## wurtzite gallium arsenide, Sb substituting for Ga, 1 out of 18
DFT-r2SCAN results
remark: doubtful
total magnetic moment per cell: 0.250 Bohr magnetons
maximum local spin moment: 0.028 Bohr magnetons

## Zn3Ta2O8 (C2/c), Lu substituting for Ta, 1 in 4
DFT (LDA) results
total magnetic moment per cell: 1.997 Bohr magnetons
maximum local spin moment: 0.321 Bohr magnetons

## ScNi2AsO6 (R3), Cd substituting for Sc, 1 in 4
TASK results
remark: doubtful: the moment doesn't fit the electron count, so bands are partly filled on this k-mesh
total magnetic moment per cell: 0.890 Bohr magnetons
maximum local spin moment: 1.651 Bohr magnetons

## CrCu2Se4 (#121), neutral antisite Cr on the Cu sublattice, 35-atom simulation cell
mBEEF results
total magnetic moment per cell: 5 Bohr magnetons
maximum local spin moment: 3.274 Bohr magnetons

## CsGaBr4 (cesium tetrabromogallate) (#62), neutral Br vacancy (site 1 of 3), 24-atom simulation cell
BEEF-vdW results
total magnetic moment per cell: 1.001 Bohr magnetons
maximum local spin moment: 0.309 Bohr magnetons

## AuCa2N (#63), Bi substituting for Au, 25% Bi substitution
DFT-r2SCAN results
remark: doubtful: the moment doesn't fit the electron count, so bands are partly filled on this k-mesh
total magnetic moment per cell: 1.04 Bohr magnetons
maximum local spin moment: 0.145 Bohr magnetons

## Cr3Ag3Rb6Se2Cl16 (#1), well-separated dopants
DFT-PBEsol results
total magnetic moment per cell: 7 Bohr magnetons
maximum local spin moment: 2.778 Bohr magnetons
pair interaction energy E_int (negative values indicate attraction): -0.142 eV

## Cs2SbSnH (#2), Ti substituting for Sb, 1 out of 6
HLE17 results
total magnetic moment per cell: 3 Bohr magnetons
maximum local spin moment: 2.184 Bohr magnetons

## InAsS4 (#82), Ru substituting for As, 1 out of 5
DFT-r2SCAN results
total magnetic moment per cell: 0.999 Bohr magnetons
maximum local spin moment: 0.498 Bohr magnetons

## LiNbO2 (lithium niobite) (#194), Mn substituting for Li, 5.56% Mn substitution
DFT-r2SCAN results
total magnetic moment per cell: 4.035 Bohr magnetons
maximum local spin moment: 4.238 Bohr magnetons

## NiBF5 (#15), O substituting for F (site 1 of 3), 1 out of 20
DFT-PBEsol results
remark: not the ground state
total magnetic moment per cell: 9 Bohr magnetons
maximum local spin moment: 1.749 Bohr magnetons

## SnGe3Si2N8 (C2/m), neutral Ge vacancy (4-fold site), 28-atom cell
DFT-r2SCAN results
total magnetic moment per cell: 4 Bohr magnetons
maximum local spin moment: 0.724 Bohr magnetons

## stannite CdCu2SiTe4, Cr substituting for Cd, 1 out of 4
DFT-PBEsol results
total magnetic moment per cell: 4 Bohr magnetons
maximum local spin moment: 3.688 Bohr magnetons

## GaP (gallium phosphide), Hf substituting for Ga, 1 out of 16
DFT-r2SCAN results
remark: doubtful: the moment doesn't fit the electron count, so bands are partly filled on this k-mesh
total magnetic moment per cell: 0.852 Bohr magnetons
maximum local spin moment: 0.278 Bohr magnetons

## Al6GaN7 (#44), Si substituting for Al (site 3 of 3), 8.33% Si substitution
DFT-r2SCAN results
remark: doubtful
total magnetic moment per cell: 0.343 Bohr magnetons
maximum local spin moment: 0.012 Bohr magnetons

## Mn3K2S4 (#13), neutral Mn vacancy (site 2 of 2), 36-atom simulation cell
DFT-PBEsol results
remark: not the ground state
total magnetic moment per cell: 53 Bohr magnetons
maximum local spin moment: 4.133 Bohr magnetons

## Ni2GeO4 (Fd-3m), Fe substituting for Ge, 1 in 4
DFT-PBEsol results
total magnetic moment per cell: 20 Bohr magnetons
maximum local spin moment: 3.477 Bohr magnetons

## VZrHfS6, In substituting for vanadium in a sheet, 1 out of 4
DFT-PBEsol results
total magnetic moment per cell: 2.007 Bohr magnetons
maximum local spin moment: 0.703 Bohr magnetons

## ZrAgCsF6 (#149), neutral Cs vacancy, 54-atom simulation cell
DFT-r2SCAN results
total magnetic moment per cell: 1 Bohr magnetons
maximum local spin moment: 0.129 Bohr magnetons

## Zn2CdSe3 (#119), Ag substituting for Cd, 1 out of 5
DD-r2SCANH results
remark: doubtful
total magnetic moment per cell: 1 Bohr magnetons
maximum local spin moment: 0.127 Bohr magnetons

## InSc4YN6 (#6), C substituting for N (next to 1 In, 3 Sc and 2 Y), 1 out of 12
vdW-DF-C09 results
remark: doubtful
total magnetic moment per cell: 0.230 Bohr magnetons
maximum local spin moment: 0.076 Bohr magnetons

## LaCuO3 (Ama2), Nd substituting for La, 1 in 6
DFT-PBEsol results
total magnetic moment per cell: 3 Bohr magnetons
maximum local spin moment: 2.535 Bohr magnetons

## CdI2-type tin diselenide, P substituting for Sn, 1 out of 9
r2SCAN+D3(BJ)-ATM results
remark: doubtful
total magnetic moment per cell: 0.462 Bohr magnetons
maximum local spin moment: 0.069 Bohr magnetons

## Sn4AuK3 (#59), neutral Sn vacancy (site 2 of 2), 32-atom simulation cell
r2SCAN+rVV10 results
remark: doubtful: the moment doesn't fit the electron count, so bands are partly filled on this k-mesh
total magnetic moment per cell: 0.667 Bohr magnetons
maximum local spin moment: 0.072 Bohr magnetons